[binary-encounter-Bethe (BEB) theory on Hartree-Fock orbitals with an ωB97M-V threshold] gaseous B(CF3), name: (trifluoromethyl)boron (remark: not checked against measurements): total electron-impact ionization cross section at the peak = 5.94 Å², incident electron energy at maximum ionization cross section = 106 eV
[r²SCAN + SOC + Boltzmann transport with a constant mean free path] Ta₃B₄ (space group Immm), r2SCAN structure, axes a < b < c (remark: the same calculation in r2SCAN missed its lab check; a component's sign depends on the scattering that is assumed): 295 K ordinary Hall coeff. (low field, B along a, − for electrons, + for holes) = -2.13 ×10⁻¹⁰ m³/C, 295 K ordinary Hall coeff. (low field, B along b, − for electrons, + for holes) = -0.104 ×10⁻¹⁰ m³/C, weak-field ordinary Hall constant at 295 K for a c-axis field (positive if hole-like) = -1.56 ×10⁻¹⁰ m³/C, ordinary Hall coefficient R0 in the weak-field limit at 295 K, averaged over directions (negative for electron-like carriers) = -1.26 ×10⁻¹⁰ m³/C
[rev-vdW-DF2] Ru(10-11) slab with a CH₃ adsorbate layer, 0.93 nm² cell: Φ(θ = 10.8 nm⁻²) = 4.48 eV, layer-averaged Bader charge of the adsorbates at a surface density of 10.8 nm⁻² = -0.26 e
[HISS + one-dimensional multiphonon theory with HSE06 coupling] monoclinic hafnium dioxide, point defect Cᵢ, net spin 1 μB at charge +3 and 0 μB at charge +2, in a metastable form at charge +2 (remark: one charge is never the lowest (negative U); other routes probably dominate; such values missed their lab check badly, and real capture can be far faster): electron-capture cross section of the +3 charge state at 300 K, direct multiphonon process = 1.7e-17 cm²